{"compound": "ordered AlP0.5Sb0.5", "space_group": "No. 115", "system": "biaxial ε_∥ = -2%, (110) plane", "method": "r²SCAN", "calculated band gap [eV]": 0.82}
{"compound": "Cd2Rh2Ge", "space_group": "No. 12", "method": "HSE12s", "calculated band gap [eV]": 0.00}
{"compound": "Be3ZnO4", "space_group": "No. 121", "method": "LDA", "calculated band gap [eV]": 4.63}
{"compound": "Zr2Al3", "space_group": "No. 83", "method": "rSCAN", "calculated band gap [eV]": 0.00}
{"compound": "Cu2CdGeSeTe3", "space_group": "No. 8", "system": "+1.5% (001) biaxial strain, out-of-plane dimension fixed", "method": "HSE06", "calculated band gap [eV]": 0.64}
{"compound": "Lu2In", "space_group": "No. 194", "system": "at the lattice parameters of Y2In", "method": "HSE06", "calculated band gap [eV]": 0.00}
{"compound": "Ba4Pt2ZnCuSb4", "space_group": "No. 44", "method": "vdW-DF-C09", "calculated band gap [eV]": 0.00}
{"compound": "SnSi6C", "space_group": "No. 6", "system": "biaxial ε_∥ = -0.75%, (100) plane", "method": "SOGGA", "calculated band gap [eV]": 0.00}
{"compound": "Ga5N2AsSb2", "space_group": "Cm", "method": "HISS", "calculated band gap [eV]": 0.00}
{"compound": "Ba4BiTe2Br", "space_group": "No. 139", "system": "at the lattice parameters of Sr4BiTe2Br", "method": "r²SCAN", "calculated band gap [eV]": 0.33}
{"compound": "Ga3AlP3Sb", "space_group": "No. 38", "method": "B1WC", "calculated band gap [eV]": 1.19}
{"compound": "Sc3Ir2Ag", "space_group": "No. 65", "method": "r²SCAN", "calculated band gap [eV]": 0.00}